Simulation summary

Calculations on SrBiS2F (space group P4/nmm) with r²SCAN with spin-orbit coupling yield a signed inversion gap at the r2SCAN level (positive if normal, negative if inverted) of 3.71 eV.

With r²SCAN with spin-orbit coupling, we obtain for rhombohedral Sb2Te3 (space group R-3m, no. 166) a signed inversion gap at the r2SCAN level (positive if normal, negative if inverted) of -0.05 eV.

Calculations on AgPSe (space group Pnma, no. 62) with r²SCAN with spin-orbit coupling yield a signed inversion gap at the r2SCAN level (positive if normal, negative if inverted) of -0.23 eV.

Calculations on Sb10Te3 (space group R-3m, no. 166) with r²SCAN with spin-orbit coupling yield a signed inversion gap at the r2SCAN level (positive if normal, negative if inverted) of -0.93 eV.

With r²SCAN with spin-orbit coupling, we obtain for the Mo-Al compound Mo3Al8 (space group C2/m, no. 12) a signed inversion gap at the r2SCAN level (positive if normal, negative if inverted) of 0.10 eV.

With r²SCAN with spin-orbit coupling, we obtain for chalcopyrite CdSiAs2 (space group I-42d, no. 122) a signed inversion gap at the r2SCAN level (positive if normal, negative if inverted) of 1.13 eV.

Calculations on the Cs-Bi compound Cs5Bi2 (space group R-3m, no. 166) with r²SCAN with spin-orbit coupling yield a signed inversion gap at the r2SCAN level (positive if normal, negative if inverted) of 0.00 eV.

Calculations on the Ti-Mo-Al compound TiMoAl6 (space group P4/mmm, no. 123) with r²SCAN with spin-orbit coupling yield a signed inversion gap at the r2SCAN level (positive if normal, negative if inverted) of -1.97 eV.

Calculations on the bismuth tin telluride Bi4SnTe7 (space group P-3m1, no. 164) with r²SCAN with spin-orbit coupling yield a signed inversion gap at the r2SCAN level (positive if normal, negative if inverted) of -0.27 eV.

With r²SCAN with spin-orbit coupling, we obtain for MgNb2N3 (space group P63/mcm) a signed inversion gap at the r2SCAN level (positive if normal, negative if inverted) of -0.35 eV.

With r²SCAN with spin-orbit coupling, we obtain for the thallium selenide Tl2Se3 (space group P2_1/c, no. 14) a signed inversion gap at the r2SCAN level (positive if normal, negative if inverted) of 0.79 eV.

With r²SCAN with spin-orbit coupling, we obtain for Y2GeI2 (space group R-3m, no. 166) a signed inversion gap at the r2SCAN level (positive if normal, negative if inverted) of 0.80 eV.

Calculations on Y2GeCl2 (space group R-3m, no. 166) with r²SCAN with spin-orbit coupling yield a signed inversion gap at the r2SCAN level (positive if normal, negative if inverted) of 0.79 eV.

Calculations on Sb8Te3 (space group R-3m) with r²SCAN with spin-orbit coupling yield a signed inversion gap at the r2SCAN level (positive if normal, negative if inverted) of -1.02 eV.

Calculations on Sn6Se5 (space group C2/m) with r²SCAN with spin-orbit coupling yield a signed inversion gap at the r2SCAN level (positive if normal, negative if inverted) of 0.53 eV.

Calculations on Bi2Sb2Se3 (space group R-3m, no. 166) with r²SCAN with spin-orbit coupling yield a signed inversion gap at the r2SCAN level (positive if normal, negative if inverted) of -1.22 eV.